Simulation summary

r2SCAN+rVV10//rev-vdW-DF2 run on AlH3–N(CH3)3 bond cleavage in adsorbed AlH3(N(CH3)3), leaving AlH3* and N(CH3)3*, on the Al/Ru-terminated (110) surface of RuAl (remark: the same calculation in rev-vdW-DF2 missed its lab check; it probably has a faster way to split; the slab's lower magnetic state isn't used) finished: activation barrier from the adsorbed reactant = 0.74 eV, energy of the transition state relative to the gas-phase reactant = -3.39 eV
rev-vdW-DF2 run on Ni(CO)4* → Ni(CO)3* + CO* over NiAl(110) terminated by Al and Ni, C2H5 precoverage 4.3 nm⁻², surface cell area 0.94 nm² (remark: this method missed its lab check on clean surfaces' barriers; the layer rearranges into a higher form than its reference, and a lower one may exist) finished: activation barrier from the adsorbed reactant = 0.13 eV
optB88-vdW//rev-vdW-DF2 run on CH3OH* → CH3O* + H* on Rh(111) precovered with 1.3 hfac nm⁻², 1.57 nm² cell, hfac: hexafluoroacetylacetonate (remark: the same calculation in rev-vdW-DF2 missed its lab check on clean surfaces' barriers; the barrier may be too high, as the path starts above the reactants' lowest state) finished: activation barrier from the adsorbed reactant = 1.33 eV, reverse activation barrier from the separately adsorbed products = 1.13 eV
rev-vdW-DF2 run on the reaction AlCl3* → AlCl2* + Cl* on Al/Ir-terminated IrAl(110) precovered with 7.8 Cl per nm², 1.02 nm² cell (remark: this method missed its lab check on clean surfaces' barriers; an adsorbed state may be short-lived; it may split as it lands; the layer rearranges into a higher form than its reference, and a lower one may exist; only an estimate, as no saddle converged; the reactant is unbound in this method, so this means little) finished: activation barrier from the adsorbed reactant = 0.39 eV
optB88-vdW//rev-vdW-DF2 run on Ir(CH2CHCH2)(CO)3* → Ir(CH2CHCH2)(CO)2* + CO* on Ir(111) with 5.6 CO/nm² preadsorbed, surface cell area 1.61 nm² (remark: the same calculation in rev-vdW-DF2 missed its lab check on clean surfaces' barriers; a bond is so stretched that an adsorbate may be little more than its pieces; a ligand is bound by another atom than usual; an adsorbed state may be short-lived; the barrier may be far too high, as the path may not begin at the reactant's lowest pose) finished: activation barrier from the adsorbed reactant = 0.90 eV
optB88-vdW//rev-vdW-DF2 run on CoCl2* dissociation to CoCl* and Cl* on the Al/Co-terminated CoAl(110) surface at a preadsorbed H coverage of 6.6 nm⁻², surface cell area 0.91 nm² (remark: the same calculation in rev-vdW-DF2 missed its lab check on clean surfaces' barriers; the saddle is mainly another motion than the bond's breaking) finished: activation barrier from the adsorbed reactant = 0.00 eV, reverse activation barrier from the separately adsorbed products = 0.49 eV, energy of the transition state relative to the gas-phase reactant = -2.70 eV
RPBE//rev-vdW-DF2 run on reaction cyclo[CH(SiI)CHCHCHCH]* → cyclo[CH(Si)CHCHCHCH]* + I* on Ni/Si-terminated NiSi(010) (axes b < a < c) (remark: the saddle has no imaginary mode on a rigid slab) finished: activation barrier from the adsorbed reactant = 0.47 eV
RPBE//rev-vdW-DF2 run on reaction AlH(acac)* → Al(acac)* + H* on Al/Cu-terminated θ-CuAl2(101), acac: acetylacetonate (remark: the top lies below the separated reactants or products) finished: activation barrier from the adsorbed reactant = -0.11 eV
rev-vdW-DF2 run on surface reaction MoO2Cl2* → MoOCl2* + O* on silicon-terminated tetragonal MoSi2(112) precovered with 6.5 CH3/nm², surface cell area 1.24 nm² (remark: this method missed its lab check on clean surfaces' barriers; the surface itself rearranges; the layer rearranges into a higher form than its reference, and a lower one may exist; it may split as it lands; the layer has a lower arrangement that the search missed; may include a further rebuilding of the surface) finished: activation barrier from the adsorbed reactant = 0.56 eV
rev-vdW-DF2 run on Si2H6 decomposition (Si2H6* → 2 SiH3*) on Si-terminated Mo3Si(110) predosed with 3.0 CO per nm², surface cell area 1.35 nm² (remark: this method missed its lab check on clean surfaces' barriers; an adsorbate has partly split) finished: activation barrier from the adsorbed reactant = 0.13 eV
r2SCAN+rVV10//rev-vdW-DF2 run on dissociation of adsorbed CCHCHCC into adsorbed CHCC and CHC on the Si-terminated Mo5Si3(110) surface (remark: the same calculation in rev-vdW-DF2 missed its lab check) finished: activation barrier from the adsorbed reactant = 1.95 eV
r2SCAN+rVV10//rev-vdW-DF2 run on reaction Ru(EtCp)2* → Ru(cyclo[C(CH2CH3)CCHCHCH])(EtCp)* + H* on Ru(10-15) (remark: the same calculation in rev-vdW-DF2 missed its lab check; an adsorbate's ring lies on the surface, and has nearly left its metal; the barrier may be too low, as DFT didn't follow the whole path) finished: activation barrier from the adsorbed reactant = 0.62 eV
RPBE//rev-vdW-DF2 run on step CH3C(CH)CH2* → CH3CCH2* + CH* on the (001) surface of η2-CuAl (b < c < a) with Al/Cu termination finished: activation barrier from the adsorbed reactant = 2.53 eV
r2SCAN+rVV10//rev-vdW-DF2 run on reaction TiCpCl3* → TiCpCl2* + Cl* on Si-terminated C54-TiSi2(111) precovered with 13.9 H per nm², surface cell area 1.36 nm² (remark: the same calculation in rev-vdW-DF2 missed its lab check on clean surfaces' barriers; the surface itself rearranges; may include a further rebuilding of the surface) finished: activation barrier from the adsorbed reactant = 0.87 eV, energy of the transition state relative to the gas-phase reactant = 0.27 eV
r2SCAN+rVV10//rev-vdW-DF2 run on the reaction CH3O* → CH3* + O* on Al-terminated Ni2Al3(10-11) (remark: the same calculation in rev-vdW-DF2 missed its lab check) finished: activation barrier from the adsorbed reactant = 1.66 eV
r2SCAN+rVV10//rev-vdW-DF2 run on SiI2CH3* decomposition to CH3* and SiI2* over the Si-terminated (210) facet of HfSi (lattice parameters ordered b < c < a) (remark: the same calculation in rev-vdW-DF2 missed its lab check; only an estimate, as no saddle converged) finished: activation barrier from the adsorbed reactant = 2.18 eV